r2SCAN gives the (20-1) surface of Cu2Al2TeS3 (space group C2) an E<sub>surf</sub> of 0.48 J m-2.
r2SCAN gives the (001) face of cerium palladium antimonide (Ce<sub>4</sub>Pd<sub>3</sub>Sb<sub>8</sub>) (space group P-4m2, tetragonal) an E<sub>surf</sub> of 0.77 J m-2.